Simulation summary

r2SCAN run on Y₂BiO₂ (I4/mmm, No. 139) finished: Fermi-level density of states = 0.12 per eV per atom
r2SCAN run on NbCoRhPd (Pmmm, No. 47) finished: Fermi-level density of states = 0.40 per eV per atom
r2SCAN run on MnAg2Au9 (P4/mmm) finished: Fermi-level density of states = 0.30 per eV per atom
r2SCAN run on BaSr₂RuO₆ (P2₁/c, No. 14) finished: Fermi-level density of states = 0.37 per eV per atom
r2SCAN+rVV10 run on MnTi₅S₁₀ (P-3m1, No. 164) finished: Fermi-level density of states = 0.22 per eV per atom
r2SCAN run on Nd2CdGe2 (P4/mbm) finished: Fermi-level density of states = 0.34 per eV per atom
r2SCAN+U run on CsMg4Mn6O15 (Im-3m) finished: Fermi-level density of states = 0.045 per eV per atom
r2SCAN run on Mg14NiGa (Amm2) finished: Fermi-level density of states = 0.35 per eV per atom
r2SCAN run on MgZrNi₄ (F-43m, No. 216) finished: Fermi-level density of states = 0.49 per eV per atom
r2SCAN+U+rVV10 run on MnAmI₆ (C2/m, No. 12) finished: Fermi-level density of states = 0.38 per eV per atom
r2SCAN run on La₃PdAu₂ (Cmmm, No. 65) finished: Fermi-level density of states = 0.81 per eV per atom
r2SCAN run on SrRhGa₄ (Pmma, No. 51) finished: Fermi-level density of states = 0.26 per eV per atom